Calculated properties

bare Co(0001), surface Co atom (bonded to 9 Co, and to In of the adsorbate; level with the adsorbate-free surface's top heavy atom; one of 2 alike) beside the adsorbed product of the step InMe3 → InMe2* + Me*, coverage 1.19 per nm² | PBEsol ΔSCF on r2SCAN+rVV10 geometries (remark: its lab check passed, but had no case like this; its calibration, in a metal, may not carry over; the product may have lower forms; about the mean of a spin-split line) | Co 2p3/2 binding energy (referenced to the Fermi level, calibrated to one measured line): 778.23 eV